Simulation summary

[HSE06] La2BiTh2O3NTe (Pmm2): net magnetization = 0.00 μ_B/atom
[r2SCAN] Ni3Ga2Ge (P6/mmm): net magnetization = 0.00 μ_B/atom
[r2SCAN] MgO2 (Pnnm): net magnetization = 0.00 μ_B/atom
[HSE06] BaCdTe2 (P2_1/c): net magnetization = 0.00 μ_B/atom
[r2SCAN] YMgAu4 (F-43m): net magnetization = 0.00 μ_B/atom
[r2SCAN+rVV10] HfSn3S6 (R3m): net magnetization = 0.00 μ_B/atom
[r2SCAN] Ru3IrHgSb9Te3 (R3): net magnetization = 0.00 μ_B/atom
[r2SCAN+rVV10] Zn2BeTe3 (Cmc2_1): net magnetization = 0.00 μ_B/atom
[r2SCAN+rVV10] Se11S (C2): net magnetization = 0.00 μ_B/atom
[r2SCAN] HfTaAl6 (I4mm): net magnetization = 0.00 μ_B/atom
[r2SCAN+rVV10] CsCdTe2 (P21/c): net magnetization = 0.00 μ_B/atom
[HSE06+D3] Sb2OSeS (P-1): net magnetization = 0.00 μ_B/atom
[r2SCAN+rVV10] Rb2AgAu2 (Immm): net magnetization = 0.00 μ_B/atom
[HSE06+D3] HAsTeO5 (P2_1/c): net magnetization = 0.00 μ_B/atom
[r2SCAN+rVV10] BiSnSe3 (R3m): net magnetization = 0.00 μ_B/atom
[r2SCAN] Ni2Al3Si (P-4m2): net magnetization = 0.00 μ_B/atom
[r2SCAN] Mg3Rh3In (R-3m): net magnetization = 0.00 μ_B/atom
[r2SCAN] Ba2Os3Si5 (Ibam): net magnetization = 0.00 μ_B/atom
[r2SCAN] TiNiH3 (Cmcm): net magnetization = 0.00 μ_B/atom
[r2SCAN] Li2SiS3 (Cmc21): net magnetization = 0.00 μ_B/atom
[r2SCAN+rVV10] Ta2Re4B3 (Ima2): net magnetization = 0.00 μ_B/atom
[r2SCAN] Zr2Ag5B2 (P-3m1): net magnetization = 0.00 μ_B/atom
[r2SCAN] LiSrAlSb2 (P3m1): net magnetization = 0.00 μ_B/atom
[r2SCAN] ZnGaPS (R3m): net magnetization = 0.00 μ_B/atom
[r2SCAN+rVV10] Ag8Os13Te26 (C2/m): net magnetization = 0.00 μ_B/atom
[HSE06+D3] Pd3P4S2 (P2_1/c): net magnetization = 0.00 μ_B/atom
[r2SCAN+U] Ni2Te3O8 (P1): net magnetization = 0.00 μ_B/atom
[r2SCAN+rVV10] Rb2BaGeTe4 (P2_12_12_1): net magnetization = 0.00 μ_B/atom
[PBEsol] LiPdH3 (Pm-3m): net magnetization = 0.00 μ_B/atom
[r2SCAN] Mg3Ta6O11 (P-3m1): net magnetization = 0.00 μ_B/atom
[r2SCAN+rVV10] LiBiSnTe3 (Imm2): net magnetization = 0.00 μ_B/atom
[r2SCAN] Zr3S4 (Cmmm): net magnetization = 0.00 μ_B/atom